Calculated properties

## K₃Au₃Sb₂ (No. 166), Co_Au defect
HSE06 results
(+/0) thermodynamic transition level above the valence band edge: 0.33 eV
(+/0) thermodynamic transition level below the conduction band edge: 1.06 eV